Simulation summary

At the DFT (r2SCAN) level, NbNiPd in Cmcm shows an electronic DOS at the Fermi energy of 0.55 per eV per atom. At the r2SCAN+rVV10 level, In3Bi2S7 in Cmc2_1 shows an elastic modulus c44 of 19.8 GPa, an elastic modulus c55 of 10.7 GPa and an elastic modulus c66 of 18.2 GPa. According to DFT (r2SCAN), Ru3WV4 in Pmmm has a d ln μ/d ln V of the magnetic moment μ of 5.86 and a bulk modulus of 260 GPa. According to DFT (r2SCAN), Ni2BaP4 in Fddd has a mean imaginary dielectric constant ε₂ due to interband transitions at wavelengths of 800 to 2500 nm of 21. According to r2SCAN + SOC, PdMnLaSi2 in I-4m2 has a MAE/V of -0.36 MJ/m³, a magnetocrystalline anisotropy (MCA) of -0.20 meV per magnetic atom and a spin part of the magnetisation of 0.51 T. At the hybrid DFT (HSE06) level, Pd3Te2 in R32 shows a calculated band gap including spin-orbit coupling of 0.00 eV. According to r2SCAN+U, ZrCrCa2O6 in P2_1/c has an average atomic basin volume of calcium from Bader analysis of 11.5 Å3, an average atomic basin volume of chromium from Bader analysis of 6.7 Å3, an average atomic basin volume of zirconium from Bader analysis of 9.8 Å3 and an average atomic basin volume of oxygen from Bader analysis of 12.9 Å3. According to r2SCAN+rVV10, Ca(BC4N4)2·3H2O in P-1 has a ∂Eg/∂p of -1.5 meV/GPa, a calculated volume deformation potential of the band gap aV of 0.01 eV, a calculated hydrostatic deformation potential of the lowest direct gap (dE/d ln V) of -0.03 eV and a bulk modulus of 7.4 GPa. According to r2SCAN+rVV10, UOBr in R-3m has an imaginary part of the dielectric constant due to interband transitions at 3 eV of 0.91 and an imaginary part of the dielectric constant due to interband transitions at 5 eV of 1.9. According to DFT (r2SCAN), CaRu(PO4)2 in C2/m has a largest local spin moment inside an integration sphere of 1.09 Bohr magnetons. At the r2SCAN + SOC level, Bi14MoO24 in P1 shows a valence-band spin splitting of 45 meV, an energy separation of the spin-split conduction bands of 19 meV and a coefficient α of the linear-in-k spin splitting in the conduction band of 0.21 eV Å. At the DFT (r2SCAN) level, La2NSeF in C2/m shows an electron density-of-states effective mass of 1.6 mₑ, a conduction band effective density of states Nc at 300 K of 5e+19 per cm³, an energy separation between the two lowest conduction bands of 0.68 eV, an effective hole mass of 2.4 mₑ, a hole density-of-states effective mass of 5.3 mₑ and an effective DOS Nv (T = 300 K) of 3.1e+20 per cm³.